Simulation summary

When F adsorbed on clean Ir(100), coverage 0.9 nm⁻² (surface area of 1.18 nm² per cell) is calculated with rev-vdW-DF2//r2SCAN+rVV10 (remark: r2SCAN+rVV10 missed its lab check on level shifts), the work function is 5.89 eV and the change in work function from the unmodified surface is 0.09 eV.
We ran HSE06 ΔSCF on r2SCAN+rVV10 geometries on an O atom (bonded to 2 H, and to Hf of the surface; donating an H bond to O) of intact adsorbed H2O on HfO2(-111) (monoclinic, hydroxylated, 2.3 terminal OH + 2.3 bridging OH + 2.3 H2O per nm²) (at a coverage of 0.76/nm²) (remark: its lab check passed, but had no case like this) and found that its core-level O 1s binding energy (from the vacuum level of the adsorbate-free surface, calibrated to one measured line) is 538.15 eV and its core-level O 1s binding-energy shift (relative to the substrate's own line) is 3.43 eV.
We ran DD-PBE0 on HSE06 geometries on a H–Ge defect pair (H_i–Ge_Y) in cubic yttria [No. 206] (charge +1, spin 1/2, on the Y site with 6 O at a mean 2.28 Å, about C1 symmetry, nucleus: O with 1 Ge at 1.85 Å and 3 Y at 2.33 to 2.54 Å, 1.85 Å from the atom with the most spin) (remark: this charge is never the stable one) and found that its isotropic ¹⁷O hyperfine coupling a is -68.7 MHz, its axial ¹⁷O hyperfine coupling b (A∥ = a + 2b) is -20.2 MHz, its quadrupole coupling eQVzz/h of ¹⁷O is -5.01 MHz and its net spin on the atom (in its Voronoi cell) is 0.120 electrons.
When the removal of one surface atom as WF4(g) on initially bare W(100), after adsorbing 15.0 F per nm² (0.80 nm² cell) is calculated with rev-vdW-DF2//r2SCAN+rVV10 (remark: not checked against measurements; an upper bound; r2SCAN+rVV10's magnetism here may be an artefact), the removal energy (at the easiest site found, with any ligands taken from the surface) is 5.13 eV.
We ran r2SCAN meta-GGA on an O atom (bonded to 1 In, 1 Ga and 2 Zn; 3.69 Å from the defect) at an O vacancy holding two H (charge 0; as two H on metals; the missing O was bonded to 2 In and 2 Zn; nearest metals In at 2.0 Å, Zn at 2.1 Å, Zn at 2.2 Å, In at 2.9 Å and Ga at 3.1 Å) in amorphous oxide with a metal composition of In:Ga:Zn = 1:1:4 (remark: such values missed their lab check; a learned potential made the glass) and found that its quadrupole coupling C_Q of ¹⁷O is 3.03 MHz and its field-gradient asymmetry η is 0.65.
When a vacancy–Te defect pair (VSi–TeSi) in silicon (Si) (charge 0, spin 1, about C3v symmetry, nucleus: Si with 3 Si at 2.35 to 2.37 Å, with the most spin, mean of 3 alike) is calculated with HSE06 hybrid DFT (remark: the ground state is unsure; the isotropic part lacks core polarization), the isotropic ²⁹Si hyperfine coupling a is -203 MHz and the axial ²⁹Si hyperfine coupling b (A∥ = a + 2b) is -18.4 MHz.
We ran HSE06 on r2SCAN+rVV10 geometries on w-GaN:Nd with Nd at 25% of cation sites (stress-free, single Ga36Nd12N48 special quasirandom structure, lowest-barrier path found without constraints for polarization reversal in 48 formula units) (remark: the saddle is unconfirmed; 4f levels left out) and found that its calculated band gap (at the transition state) is 2.51 eV.
When an H atom (of a hydroxyl; nearest O at 0.968 and 2.17 Å; its O has Zn at 2.01 Å (which has 4 O), In at 2.17 Å (5 O)) at interstitial H (charge +1; as a hydroxyl; nearest metals Zn at 2.4 Å, In at 2.7 Å, In at 2.8 Å, In at 3.0 Å and In at 3.5 Å) in amorphous In-Zn mixed oxide with a molar In-to-Zn ratio of 5:1 is calculated with LAK on r2SCAN geometries (remark: such values missed their lab check, which had only other elements; a learned potential made the glass), the quadrupole coupling C_Q of ²H is 0.296 MHz and the field-gradient asymmetry η is 0.02.
We ran rev-vdW-DF2 on Ta(CH3)2(NH)Cl2(ads) → Ta(CH3)(NH)Cl2(ads) + CH3(ads) on ε-TaN(10-11) (N termination) (remark: this method puts whole depositions too far uphill) and found that its reaction energy (each species adsorbed separately) is -1.18 eV.
We ran HISS on an O vacancy near the interface of monoclinic ZrO2(001) on amorphous SiO2 (1.8 Å into the monoclinic ZrO2 from interface 2, at a site bonded to 3 Zr) (remark: one site in one model; not converged with the cell's size; the same calculation in HSE06 missed its lab check) and found that its transition level above valence band of monoclinic ZrO2 (+2/+1) is 4.76 eV.
When Si on C's site at the C core of the basal 30° Shockley partial in SiC [P63mc] (4H polytype, Burgers vector 1/3⟨1-100⟩, line along ⟨11-20⟩, glide plane (0001), core structure: glide set, with its core atoms paired along the line, one defect per 12.3 Å of line) is calculated with r2SCAN meta-GGA (remark: this method missed its lab check in Si), the binding energy to the dislocation (positive if they attract, Fermi level 0.44 eV above the valence band) is 2.40 eV and the binding energy to the dislocation (positive if they attract, Fermi level 1.85 eV above the valence band) is 2.56 eV.
When the band of the bend of CH bonded to two C, Mo and Pt (mixed with the rock of CH3 bonded to C; bend of CH bonded to two C and three Mo; one mode per cell) at the reacting site after the step Pt(MeCp)Me3 → Pt(MeCp)Me2* + Me* on clean Mo(110) surface (in-plane cell area of 1.1 nm²) is calculated with rev-vdW-DF2 (remark: not checked against measurements; other bonds also changed, which the equation doesn't show; the product may have lower forms), the infrared intensity (per cell, field normal to the surface) is 2.6 km/mol.
We ran r2SCAN molecular dynamics on one impact of a neutral 25 eV Cl atom on rearranged form of amorphous Si3N4 with NH2 and NH (incident along the normal, on a line that passes 1.12 Å from N 4.2 Å below the top and 0.41 Å from Si 5.2 Å below the top, slab at 0 K, depths below the host's highest atom, negative above it) (remark: one trajectory, not a mean; a learned potential made the glass) and found that its kinetic energy of the projectile (at 0.8 fs) is 25.55 eV, its kinetic energy of the projectile (at 6.1 fs) is 25.64 eV, its kinetic energy of the projectile (at 11.4 fs) is 25.63 eV, its kinetic energy of the projectile (at 16.8 fs) is 25.45 eV, its kinetic energy of the projectile (at 22.1 fs) is 25.27 eV and its kinetic energy of the projectile (at 27.5 fs) is 24.83 eV.
When an O atom (bonded to 3 Ga; 2.87 Å from the defect) at an O vacancy (charge +2; the missing O was bonded to 3 Ga; nearest metals Ga at 2.0 Å, Ga at 2.0 Å, Ga at 2.3 Å, Ga at 2.8 Å and Ga at 3.0 Å) in amorphous In-Ga mixed oxide with a molar In-to-Ga ratio of 1:5 is calculated with HSE06 on r2SCAN geometries (remark: such values missed their lab check; a learned potential made the glass), the quadrupole coupling C_Q of ¹⁷O is 5.51 MHz.
We ran harmonic transition-state theory on RPBE//rev-vdW-DF2 on the fragmentation of surface-bound SiH3CH3 into CH3 and SiH3 adsorbates on Si-terminated Mo3Si(110) after preadsorption of 17.7 × 10¹⁴ F atoms/cm² (in-plane cell area 1.35 nm²) (remark: the surface itself rearranges; the layer rearranges into a higher form than its reference, and a lower one may exist; only an estimate, as no saddle converged) and found that its log10 of the backward rate constant in s⁻¹ (300 °C, per site at unit coverages) is 4.7 and its log10 of the reaction probability per collision from the gas (300 °C, if the layer doesn't block it) is -46.0.
When an N atom (bonded to 2 C and Sn; N-C 1.44 Å, N-Sn 2.02 Å) of intact adsorbed Sn(NMe2)4 on bare TiN(100) (coverage 0.86 per nm²) is calculated with r2SCAN on r2SCAN+rVV10 geometries (remark: at best metastable, as a reacted form is lower), the Bader charge of N (ground state) is -1.34 e.
We ran RPBE on ruthenium monosilicide (RuSi) [No. 221] (compressive loading in the [110] direction, uniaxial stress state) (remark: past the first instability in r2SCAN) and found that its true compressive stress (at 15% compressive strain) is 35.2 GPa and its true compressive stress (at 16% compressive strain) is 33.1 GPa.
When the reaction ZrCl4 → ZrCl3* + Cl* (dissociative adsorption) on bare wurtzite ZnO(10-10) (in-plane supercell area of 1.34 nm²) is calculated with HSE06-D3(BJ)//r2SCAN+rVV10 (remark: r2SCAN+rVV10 missed its lab check on barriers), the activation barrier (from the adsorbed state) is 0.42 eV, the transition-state energy (relative to the separated reactants) is -3.94 eV and the reverse barrier is 0.07 eV.
When an O atom (of a hydroxyl; neighbours Zn at 1.94 Å (which has 4 O), Zn at 1.97 Å (4 O), Zn at 2.40 Å (4 O); H at 1.014 Å; 1.01 Å from the defect) at interstitial H (charge +1; as a hydroxyl; nearest metals Zn at 2.3 Å, Zn at 2.4 Å, Zn at 2.5 Å, Zn at 2.6 Å and Zn at 3.1 Å) in amorphous In-Zn mixed oxide with a molar In-to-Zn ratio of 1:5 is calculated with r2SCAN with half a core hole (remark: such values missed their lab check; a learned potential made the glass), the shift of the onset of the O K-edge absorption (relative to the same atom without the defect) is 1.37 eV and the shift of the centroid of the O K-edge absorption (relative to the same atom without the defect) is 1.26 eV.
When the reaction O-WF5* + AlMe3 → O-WMeF4* + AlMe2F (ligand swap with a co-reactant; following O-H* + WF6 → O-WF5* + HF; the grafted W is bonded to one O of the surface) on low-cristobalite SiO2(101) with 4.9 single silanol groups per square nanometre (A = 1.63 nm² per surface cell) is calculated with r2SCAN+rVV10, the Bader charge of the reacting W atom at the transition state is 3.36 e, the Bader charge of the reacting F atom at the transition state is -0.79 e, the Bader charge of the reacting Al atom at the transition state is 2.42 e and the Bader charge of the reacting C atom at the transition state is -0.70 e.
When threefold-coordinated Si with back bonds to one Ge, one O and one Si near the interface of HfO2/SiO2 on Si-strained Si0.75Ge0.25(001) (0.6 Å into the Si0.75Ge0.25 from interface 1, the upper (001) face of Si0.75Ge0.25 against SiO2, total charge +1, reaction: Si-H → bare Si + H on a nearby anion) is calculated with r2SCAN meta-GGA (remark: one path at one site in one model; the end is hardly a minimum; the same calculation in HSE06 missed its lab check), the energy of the final state relative to the neutral passivated site alone and a hole at the valence edge of Si0.75Ge0.25 is 2.47 eV.
When Sb on Al's site in V2AlC [P63/mmc] is calculated with PBEsol on r2SCAN geometries (remark: not checked against measurements), the solution energy (against bulk Sb and bulk Al) is 0.54 eV.
We ran HSE06 hybrid DFT on Fe in an interstitial position (Fe_i) in magnesium oxide (MgO) (minimum-energy geometry along the jump path) (remark: a rival form or path lies close; the supercell may bias an open shell's anisotropy; not checked against measurements) and found that its lowest principal value of the elastic dipole (positive if it expands the crystal) (charge 0) is 22.2 eV, its middle principal value of the elastic dipole (positive if it expands the crystal) (charge 0) is 24.6 eV and its highest principal value of the elastic dipole (positive if it expands the crystal) (charge 0) is 39.3 eV.
When an O atom (bonded to 3 In and 1 Ga at 2.01 to 2.26 Å) in amorphous In-Ga mixed oxide with a molar In-to-Ga ratio of 2:1 (sample 8, generated by quenching, no defect introduced) is calculated with r2SCAN with semicore states (remark: such values missed their lab check; a learned potential made the glass), the quadrupole coupling C_Q of ¹⁷O is -2.43 MHz.
We ran ωB97M-V/SMD//B3LYP-D4 with 12 explicit outer waters on aqueous [RuBr(H2O)5]⁺ (octahedral, singlet) and found that its total intrinsic atomic orbital charge on the outer waters is 0.36 e.
When a vacancy of O next to a vacancy of O in HfZrO4 [Pc] (on the O site with 2 Hf + 2 Zr neighbours at a mean 2.19 Å and the O site with 2 Hf + 2 Zr neighbours at a mean 2.19 Å, net spin 1 μB at charge +1 and 0 μB at charge 0, in a metastable form at charge +1) is calculated with HSE06 hybrid DFT (remark: the host also self-traps holes; such values missed their lab check), the emission width at 0 K (hole capture at charge 0) is 0.43 eV.
When a C atom (bonded to 3 H and N; one of 8 alike) of intact adsorbed Zr(NMe2)4 on a-Al2O3 functionalized with OH at 7.2 groups/nm² (at a coverage of 0.45/nm²) is calculated with r2SCAN ΔSCF on r2SCAN+rVV10 geometries (remark: not checked against measurements; one small patch, and a learned potential made the glass; the surface is metastable, as it has a lower form; at best metastable, as a reacted form is lower), the core-level C 1s binding-energy shift (relative to C bonded to 3 H and N in gaseous Zr(NMe2)4, a mean over 8 such atoms) is -0.41 eV, the initial-state part of the C 1s shift (relative to C bonded to 3 H and N in gaseous Zr(NMe2)4, a mean over 8 such atoms) is 0.38 eV and the final-state (screening) part of the C 1s shift (relative to C bonded to 3 H and N in gaseous Zr(NMe2)4, a mean over 8 such atoms) is -0.79 eV.
We ran r2SCAN meta-GGA on a twofold-coordinated N with a dangling bond (bonded to two Si) near Si3N4/Al0.25Ga0.75N interfaces on polar Al0.25Ga0.75N faces (2.7 Å into the amorphous Si3N4 from interface 1, the metal face, (0001), of Al0.25Ga0.75N against Si3N4, total charge 0, reaction: N• + H2 → N-H + H) (remark: one path at one site in one model; not checked against measurements) and found that its reaction energy from separated reactants to separated products is -0.04 eV.
When an In atom (neighbours O at 2.04, 2.09, 2.12, 2.16 and 2.17 Å; nearest metal Zn at 3.00 Å; 3.94 Å from the defect) at an O vacancy holding one H (charge 0; as H on metal; the missing O was bonded to 3 In and 1 Zn; nearest metals Zn at 1.9 Å, In at 2.0 Å, In at 2.3 Å, In at 2.6 Å and Zn at 3.7 Å) in amorphous In-Ga-Zn oxide (In:Ga:Zn = 1:1:2) is calculated with HSE06 on r2SCAN geometries (remark: not checked against measurements; a learned potential made the glass; it may ionize in a larger cell; this method's Ga and In couplings were 30 to 70% too small in two measured radicals; the isotropic part lacks core polarization; this form is never the stable one in HSE06), the isotropic ¹¹⁵In hyperfine coupling is 164 MHz, the principal ¹¹⁵In hyperfine value (smallest in size) is 158 MHz, the principal ¹¹⁵In hyperfine value (middle in size) is 158 MHz and the principal ¹¹⁵In hyperfine value (largest in size) is 174 MHz.
We ran PBE0-D3(BJ)//ωB97X-D3(BJ) on the gas-phase dissociative ionization e⁻ + BMe2(hfac) → BMe(hfac) + CH3⁺ + 2 e⁻ (hfac: hexafluoroacetylacetonato) (remark: not checked against measurements) and found that its thermochemical threshold energy at 0 K is 11.56 eV.
When reacted SiH2I2 (split into SiH (on Pt), H (on Pt) and 2 × I (on Pt)) on clean Pt(111) surface (at a coverage of 0.94/nm²) is calculated with r2SCAN on r2SCAN+rVV10 geometries (remark: other products may be lower), the work function with the adsorbate is 4.70 eV.
When an O atom (bonded to 3 In; 2.72 Å from the defect) at an O vacancy holding one H (charge -1; as H on metal; the missing O was bonded to 4 In; nearest metals In at 1.9 Å, In at 2.1 Å, In at 2.4 Å, In at 2.9 Å and Ga at 3.5 Å) in amorphous oxide with a metal composition of In:Ga:Zn = 3:2:1 is calculated with r2SCAN meta-GGA (remark: such values missed their lab check; a learned potential made the glass; it may ionize in a larger cell; metals trap two of the electrons, and in HSE06 such forms are almost never as stable as charge +1), the quadrupole coupling C_Q of ¹⁷O is 6.25 MHz and the field-gradient asymmetry η is 0.21.